Computed values

According to DFT-r2SCAN, Nb4Zr2C3 (C2/m) has a mean distance from the Zr site to its 3 nearest neighbours of 2.303 Å. At the DFT (LDA) level, ZrNbC (P2/m) shows a mean distance from the Zr site to its 3 nearest neighbours of 2.276 Å. At the DFT-PBEsol level, Nb3ZrC2 (Cm) shows a mean distance from the Zr site to its 3 nearest neighbours of 2.276 Å.